DFT results

formula, system, method, remark, result
gaseous MoCl3(OMe)⁻, "quartet, anion of: trichloro(methoxo)molybdenum", ωB97X-D3(BJ), -, widest Cl–Mo–O angle 124 deg
4H-silicon carbide, "missing silicon atom adjacent to a phosphorus-for-carbon substitution (v_Si–P_C), on the hexagonal site of C and the quasi-cubic site of Si, net spin 1 μB at charge -2 and 0 μB at charge -3, in a metastable form at charge -3", DD-r2SCAN + one-dimensional multiphonon theory with HSE06 coupling, "the same atoms are lower as another defect; such values missed their lab check badly, and real capture can be far faster", "direct non-radiative multiphonon capture cross-section for electrons at 300 K, defect initially in charge state -2 4.1e-19 cm²"
gas-phase ligand exchange Ru(C2H5)Cp(CO)2 + SiH2Cl2 → RuHCp(CO)2 + SiHCl2CH2CH3, -, r2SCAN-D4//ωB97X-D3(BJ), "not checked against measurements; part of the path wasn't followed, so the barrier may be higher", H(TS) − H(separated reactants) at 298 K on the singlet (S = 0) surface 168.1 kJ mol⁻¹
reaction Ru(chd)(CO)3* → Ru(chd)(CO)2* + CO* on Ru(0001) precovered with 3.8 NH per nm², "1.59 nm² cell, chd: 1,3-cyclohexadiene", rev-vdW-DF2, this method missed its lab check on clean surfaces' barriers, activation barrier relative to the adsorbed reactant 0.07 eV; transition-state energy relative to the gas-phase reactant -3.17 eV; difference in gas-referenced transition-state energy between the covered and clean surfaces (covered − clean) 0.36 eV
gaseous BF3(OH2), name: aquatrifluoroboron, ωB97M-V//ωB97X-D3(BJ), -, change in cation energy upon optimization from the neutral structure to loosely bound fragments -1.71 eV
distorted form of the adsorbate-free c-TaN(100) surface, "surface Ta atom (bonded to 4 N, and to O of the adsorbate; level with the adsorbate-free surface's top heavy atom) beside reacted O3 (split into 3 × O (on Ta)), coverage 0.65 per nm²", r2SCAN ΔSCF on r2SCAN+rVV10 geometries, "its lab check passed, but had no case like this; the thin slab distorts; the surface is metastable, as it has a lower form; the slab is probably too thin, so it may be 0.4 eV off; its calibration, in a metal, may not carry over; other products may be lower", Ta 4f7/2 XPS peak position on a Fermi-referenced binding-energy scale calibrated with one measured line 24.44 eV
one Ti atom on free-standing monolayer 1H-MoTe2 with O in place of one Te of the upper face, "where it lands from above, in a periodic sheet of 63 atoms", HSE06+rVV10 on r2SCAN+rVV10 geometries, -, E_HOMO − E_vac (atom side) -5.08 eV; lowest unoccupied level relative to vacuum on the atom side -4.22 eV
originally bare a-HfO₂ slab with 5.0 S atoms/nm² substituted on O sites, "reaction O(surface) + H2S(g) → S(surface) + H2O(g), 1.20 nm² cell", RPBE//r2SCAN+rVV10, "not checked against measurements; a rebuilt layer, which a real surface needn't reach; one patch of a glass that a learned potential made", "integral reaction energy at this coverage, averaged from zero coverage 0.23 eV; incremental reaction energy, averaged from 2.5 per nm² up to this coverage 0.50 eV"